crystal & space group & case & functional & remark & result \\
\hline
orthorhombic Sb$_{2}$S$_{3}$ (diantimony trisulfide) & Pnma & two-dimensional structure, 1 monolayer & DFT (r2SCAN) & doubtful: it includes the strain energy of another functional's geometry & formation enthalpy -0.25 eV per atom \\
CsNbF6 & R-3 & (11-20) surface, 4.0 Å film & rSCAN & - & conduction band minimum below the vacuum level 3.73 eV \\
trigonal AlGa$_{5}$P$_{6}$ & P31m & - & GFN1-xTB (tight binding) & - & E$_{mix}$ (ref. GaP and AlP, both P63mc) -25.51 meV per atom \\
trigonal Al$_{2}$Cu(10-10) surface & P-3m1 & 12.5 Å thick layer & DFT-PBEsol & - & density of states within about 0.2 eV of the Fermi energy 0.357 states/eV per atom \\
monoclinic Sc$_{2}$AlN$_{3}$ & P2$_{1}$/m & - & hybrid DFT (HSE06) & - & calculated band-gap energy 1.49 eV \\
Ga5P4Sb & Imm2 & (100) surface, 4.0 Å film & DFT-PBE & - & γ$_{surf}$ 0.48 J m⁻² \\
trigonal HfZrSSe$_{3}$ & P3m1 & Bi-on-Se substitution (Bi$_\text{Se}$) (site 1 of 3), substitution level 1/12 & rev-vdW-DF2 & doubtful & total spin magnetic moment of the cell 0.001 μ_B; max. atomic spin moment m$_{s}$ 0.000 μ_B \\
InSb (indium monoantimonide) & - & (110) thin film, film thickness ~9 Å & DFT-PBEsol & - & conduction band minimum below the vacuum level 3.86 eV \\
tetragonal TaAl & P4/mmm & neutral antisite Al on the Ta sublattice (Al$_\text{Ta}$), 32-atom supercell & DFT-PBEsol & - & average nearest-neighbor outward relaxation at the defect site -0.014 Å; largest displacement magnitude among host-lattice atoms 0.065 Å \\
rhombohedral TiNbCN & R3m & Mn-on-Ti substitution (Mn$_\text{Ti}$), substitution level 1/7 & DFT (r2SCAN) & - & density of states within about 0.4 eV of the Fermi energy 0.354 states/eV per atom; spin polarisation of the electronic states near the Fermi level 8.17 %; total spin magnetic moment of the cell 2.82 μ_B; max. atomic spin moment m$_{s}$ 2.569 μ_B \\
monoclinic SnPtS$_{4}$ & P2/m & two-dimensional structure, 1 monolayer & DFT (LDA) & - & E$_{vac}$ − E$_{VBM}$ 6.25 eV \\
cubic Fe (elemental iron) & Fm-3m & neutral monovacancy (V$_\text{Fe}$), 27-atom supercell & DFT-PBEsol & doubtful & density of states within about 0.4 eV of the Fermi energy 1.506 states/eV per atom; spin polarisation of the electronic states near the Fermi level 1.14 %; total spin magnetic moment of the cell 3.402 μ_B; max. atomic spin moment m$_{s}$ 1.128 μ_B \\